Simulation summary

Crystal, Symmetry, System, Theory, Remark, Result
gaseous CH2BrI, -, name: bromoiodomethane, ωB97M-V//ωB97X-D3(BJ), not checked against measurements, adiabatic ionization energy (rearranged cation) 9.47 eV; EA_ad (anion is a loosely bound fragment complex) 1.13 eV
Sb on S's site in free-standing monolayer 1T-SnS2, -, -, r²SCAN+rVV10, not checked against measurements, E_f^0 referenced to solid antimony and α-sulfur 2.41 eV
reaction in water of the HF₂⁻ anion with the silicon nitride model compound Si(OH)₃-NH₂ to break the Si–N bond, -, "3 further explicit waters, etchant at 1 mol/L, associative path", DLPNO-CCSD(T)/CBS//B3LYP-D4 plus ωB97M-V/SMD solvation, this method missed its lab check; the change with temperature is unreliable; ωB97M-V's Si-N barriers are far below those from measured etch rates, log10 of the pseudo-first-order Eyring rate constant per bond in s⁻¹ at 80 °C and 1 mol/L etchant 5.4
diamond cubic Si, "Fd3̄m, no. 227", "substitutional Co impurity (Co_{Si}), charge -2, spin 3/2, about Td symmetry, nucleus: Si with 1 Co at 2.31 Å and 3 Si at 2.34 to 2.35 Å, 2.31 Å from the atom with the most spin, mean of 4 alike", DD-PBE0 on HSE06 geometries, sensitive to the k-mesh, net spin within the atom's Voronoi cell 0.102 electrons
Re(0001) with 3.8 Br per nm² on its terrace, -, "etch step *ReBr2 + *Br → ReBr3(g) (the Re is an adatom, and takes Br from the terrace), 1.05 nm² cell", r²SCAN+rVV10, not checked against measurements; other bonds change too; the open-shell product is less sure, overall reaction energy to the desorbed products 6.57 eV; energy to desorb the gaseous product 5.67 eV; ΔE_des of the volatile product from its most stable adsorbed configuration located 5.87 eV
clean 2×1-reconstructed Si(001) surface with one Sn impurity just beneath the reaction site, -, "reaction GeH4(g) → GeH3* + H* (dissociative adsorption) at the two atoms of one dimer (bare Si and bare Si), 2.36 nm² cell", r²SCAN+rVV10, -, "zero-point vibrational energy (ZPVE) correction to the barrier height, measured from the adsorbed state -0.02 eV; ΔZPE of the transition state relative to the separated reactants 0.00 eV; ΔE_ZPE of adsorption, prior to reaction 0.03 eV; change in zero-point energy from the separated reactants to the product 0.05 eV"
"HfO₂(1̄11) (monoclinic, clean surface)", -, "surface Hf atom (bonded to 6 O, and to N of the adsorbate; 1.1 Å below the adsorbate-free surface's top heavy atom) beside intact adsorbed NH3, coverage 0.76 per nm²", HSE06 ΔSCF on r²SCAN+rVV10 geometries, "its lab check passed, but had no case like this; less sure for a transition metal in a compound", EB(Hf 4f7/2) − EB(substrate Hf 4f7/2) 0.26 eV
amorphous InGaZnO₄, -, "Zn atom (bonded to 4 O; 3.60 Å from the defect) at an O vacancy holding two H (charge 0; as two H on metals; the missing O was bonded to 1 Ga and 2 Zn; nearest metals Zn at 1.5 Å, Zn at 2.7 Å, Zn at 2.8 Å, Zn at 3.5 Å and Ga at 3.5 Å)", HSE06 on r²SCAN geometries, such values missed their lab check; a learned potential made the glass; the structure isn't a minimum in HSE06; includes a lasting rearrangement of the glass, ⁶⁷Zn quadrupole coupling constant (C_Q) 40.6 MHz
Sc at the (10-11)[1-210] symmetric tilt grain boundary in hcp Ru, -, "substituting for Ru, 1.52 solute atoms per nm²", r²SCAN, -, minimum Sc–Ru separation 2.66 Å; Bader charge of the Sc solute 1.52 e; expansion normal to the boundary relative to the clean boundary 0.05 Å
gas-phase reaction Al(CH3CH(CH2)CH3)2(acac) → Al(CH3CH(CH2)CH3)(CH3CHCH2)(acac) + CH3, -, acac: acetylacetonate, a collision-limit estimate on ωB97M(2)//PBE0-D3(BJ) with Lindemann falloff, not checked against measurements, "common logarithm of an upper bound to k in s⁻¹ at 300 °C, N₂ bath gas at 100 Pa -12.1"
Mo, "Im3̄m, no. 229", "silicon impurity atom on the (110) facet, unreconstructed, with the step along [1-11], on the vicinal (5 4 -1) surface with terraces 11.5 Å wide, one Si per 8.1 Å of step", GGA-PBEsol, not checked against measurements, "E_terrace − E_step (total energies at the most stable site of each kind, positive if the step is preferred) 0.24 eV; change in step energy per unit length on moving Si from the terrace to the step -30 meV/Å; log₁₀(θ_step/θ_terrace) for the most favorable step and terrace sites in the dilute Boltzmann limit at 25 °C 4.1; log₁₀(θ_step/θ_terrace) for the most favorable step and terrace sites in the dilute Boltzmann limit at 200 °C 2.6; log₁₀(θ_step/θ_terrace) for the most favorable step and terrace sites in the dilute Boltzmann limit at 400 °C 1.8"
α-cristobalite SiO₂ (101) with silanol number αOH = 4.9 nm⁻² (single silanols), -, "surface O atom (bonded to H and Si, and to Mg of the adsorbate; 0.1 Å above the adsorbate-free surface's top heavy atom) beside intact adsorbed Mg(EtCp)2, coverage 0.61 per nm²", r²SCAN on r²SCAN+rVV10 geometries, -, "ground-state partial charge on O from Bader analysis -1.51 e; Bader atomic charge q(O) in the core-hole final state, hole charge counted -0.97 e"
amorphous oxide with a metal composition of In:Ga:Zn = 5:1:3, -, "O atom (bonded to 2 In and 2 Zn at 1.95 to 2.35 Å), defect-free, quenched sample 4", HSE06 on r²SCAN geometries, such values missed their lab check; a learned potential made the glass, NQCC C_Q for ¹⁷O 2.46 MHz
monoclinic ZrO₂, "P2₁/c, no. 14", "Cu replacing Zr (Cu_{Zr}), charge 0, spin 1/2, about C1 symmetry, nucleus: O with 3 Zr at 2.07 to 2.18 Å, 2.67 Å from the atom with the most spin", r²SCAN on HSE06 geometries, in a test radical the isotropic part was over 25% off the all-electron value, "isotropic hyperfine interaction with the oxygen-17 nucleus -7.00 MHz; oxygen-17 anisotropic hyperfine constant b, defined by A∥ = a + 2b -6.24 MHz"
a-Al₂O₃/a-InGaZn₄O₇ stack, -, "interstitial H (charge +1; 1.1 Å into the amorphous Al2O3 from the interface; nearest its centre are H at 0.0 Å, O at 1.0 Å and O at 1.9 Å) in a stack", PBEsol on HSE06 geometries, atoms' shifts narrowly missed their lab check; one small model of the interface, "defect-induced initial-state ΔEB(O 1s) for one atom at a distance of 1.0 Å from the defect center 2.63 eV; defect-induced initial-state ΔEB(O 1s) for one atom at a distance of 1.9 Å from the defect center 0.74 eV; defect-induced initial-state ΔEB(Al 2p) for one atom at a distance of 2.4 Å from the defect center 0.62 eV; defect-induced initial-state ΔEB(O 1s) for one atom at a distance of 2.5 Å from the defect center 0.38 eV; defect-induced initial-state ΔEB(Al 2p) for one atom at a distance of 2.5 Å from the defect center 0.45 eV; change in Al 2p binding energy on introducing the defect (initial-state model, single atom, lower in value of 2 kinds of site 2.6 Å from the defect centre) 0.67 eV"
the gas-phase dissociation CrO2(OH)⁻ → CrO(OH) + O⁻, -, -, ωB97M-V//ωB97X-D3(BJ), "not checked against measurements; unsure, as CCSD(T) disagrees; the double hybrid and the other functionals disagree", dissociation energy (T = 0 K) 5.69 eV